First-principles data

cobalt at the symmetric [1-10] tilt boundary Σ3 (112) of fcc rhodium, solute coverage 1.41 atoms/nm²
functional: r²SCAN
remark: this method missed its lab check
segregation energy from its most stable site in bulk Rh (negative if bound) (most stable site): -0.12 eV